Computed values

[r²SCAN + a Boltzmann-Landauer line model] a polycrystalline CsCl-type RuAl interconnect line with no liner, trench twice as deep as wide, 295 K, diffuse walls, grains as long as the conductor is wide (remark: not checked against measurements; some of the line model's inputs missed their lab checks; the grain boundaries' resistance may not be converged; a grain boundary is taken without spin, though a magnetic state lies lower; another form of a grain boundary would change it): resistivity added by grain-boundary scattering (10 nm wide trench) = 14.9 μΩ cm, resistivity added by grain-boundary scattering (20 nm wide trench) = 7.46 μΩ cm
[RPBE//r²SCAN+rVV10] fluorinated α-Al2O3(0001) with 15.3×10¹⁴ F/cm², reaction Al(CH3CN)* + 3 F* → Al vacancy + AlF3(CH3CN)(g) at a top Al atom (originally bonded to 3 O and 3 F), lateral cell area of 1.37 nm² (remark: not checked against measurements; a state may be metastable): desorption energy (E_des) of the etch product = 0.42 eV
[r²SCAN-D4//ωB97X-D3(BJ)] loss of CO from RuI2(CO) to give RuI2 in the gas phase (remark: not checked against measurements): BDE at 0 K = 1.97 eV
[r²SCAN] amorphous indium-gallium oxide (3:1 In:Ga), 13 O atoms (those within 4 Å of the defect) at an O vacancy (charge 0; the missing O was bonded to 3 In; nearest metals In at 1.8 Å, In at 2.2 Å, In at 2.3 Å, In at 2.8 Å and Ga at 3.8 Å) (remark: not checked against measurements; a learned potential made the glass): average defect-induced change in the initial-state O 1s binding energy of the same atoms = 0.06 eV
[r²SCAN+rVV10] H/InP(110) with 12.2 H atoms nm⁻² adsorbed on the originally clean surface, reaction H(g) → H(surface), lateral cell area of 1.47 nm² (remark: this method missed its lab check on metals; a rebuilt layer, which a real surface needn't reach): ΔE_r averaged over coverage from 0 to this value = -2.38 eV
[r²SCAN] amorphous-phase Ga2O3, O atom (bonded to 3 Ga; 3.17 Å from the defect) at an O vacancy (charge 0; the missing O was bonded to 4 Ga; nearest metals Ga at 1.5 Å, Ga at 1.8 Å, Ga at 2.3 Å, Ga at 2.3 Å and Ga at 3.4 Å) (remark: not checked against measurements; a learned potential made the glass; with the core hole its sign may differ): initial-state chemical shift of the O 1s binding energy from its mean in the defect-free film = -0.16 eV, initial-state oxygen 1s core-electron binding energy minus that of the same atom without the defect = -0.06 eV
[r²SCAN with a full core hole] low-density amorphous InGaZnO4 (5.24 g/cm³), O atom (neighbours Zn at 2.01 Å (which has 4 O), Zn at 2.01 Å (4 O), In at 2.15 Å (6 O), In at 2.24 Å (6 O); 2.38 Å from the defect) at an O vacancy (charge +2; the missing O was bonded to 2 In and 1 Zn; nearest metals In at 2.0 Å, In at 2.1 Å, Zn at 2.3 Å, Ga at 3.1 Å and Zn at 3.2 Å) (remark: such values missed their lab check; a learned potential made the glass; includes a lasting rearrangement of the glass): change in oxygen K-edge X-ray absorption onset energy from that of the same atom without the defect = -0.04 eV, ΔE_centroid (O K-edge XAS, relative to the same atom without the defect) = -0.22 eV
[r²SCAN] O vacancy with 2 added F atoms near the amorphous Al2O3/amorphous In3GaZn2O8 interface, distance from interface 2 into the amorphous In3GaZn2O8: 6.7 Å (remark: one site in one model; shallow levels aren't counted): Fermi-level-independent charge state in the band gap of amorphous In3GaZn2O8 = 0.00 e
[RPBE] interfacial Al in the Rh(111)/Si3N4(0001) coincidence interface (beta polymorph of Si3N4), one impurity atom per 1.56 nm², near-coincidence match of 25:3 surface cells, in-plane rotation 30°, misfit accommodated by straining Si3N4 2% and 2% (remark: not checked against measurements; an idealized interface, with no sites tried inside the Si3N4): lowest segregation energy, referenced to a substitutional site in bulk Rh (negative values favour segregation) = -0.34 eV
[HSE] beta-trisilicon tetranitride, Al-on-Si substitution (Al_Si), net magnetization 1 μB (q = 0), 0 μB (q = -1) (remark: such energies were too low in their lab check): vertical optical emission energy, conduction band to defect, charge 0 before capture = 4.30 eV, Franck-Condon photoionization energy for hole release from charge 0 = 1.46 eV
[r²SCAN+rVV10] Ti-doped t-ZrO2 (P42/nmc, 6.25% Ti on cation sites), fully relaxed, single Zr30Ti2O64 SQS (remark: this method missed its lab check; the cell is held, and may deform if free): direction-averaged clamped-strain static permittivity = 50.9, smallest principal value of ε_r^S (static) = 19.0, intermediate principal value of the clamped static dielectric tensor = 63.1, largest principal static dielectric constant at fixed strain = 70.5
[r²SCAN] 3C-carborundum, B-on-C substitution (B_C), ground-state structure at each charge state q (remark: the spin is unsure; not checked against measurements): lowest of the three principal elastic dipole components, charge +1, Fermi level pinned to the VBM (positive = lattice dilation) = 3.9 eV, second-largest principal value of the elastic dipole tensor P_ij at q = +1 with the Fermi level at the valence band edge (positive sign for expansion) = 3.9 eV, P_1 in the +1 charge state for E_F = E_v (elastic dipole principal values ordered P_1 ≥ P_2 ≥ P_3, positive for dilatation of the crystal) = 12.3 eV